DFT results

According to rev-vdW-DF2, CH adsorbed on Al-terminated D023-ZrAl₃(110) has a net Bader charge of the adsorbate of -1.95 e, an adsorption-induced work function change at a coverage of one adsorbate per 1.47 nm² of 0.00 eV and a top harmonic vibrational frequency of the adsorbed species of 2910 cm^-1.
At the rev-vdW-DF2 level, CH₃O adsorbed on the Al/Cu-terminated (101) surface of θ-CuAl₂ shows a net Bader charge of the adsorbate of -0.93 e, an adsorption-induced work function change at a coverage of one adsorbate per 1.41 nm² of -0.39 eV and a top harmonic vibrational frequency of the adsorbed species of 3020 cm^-1.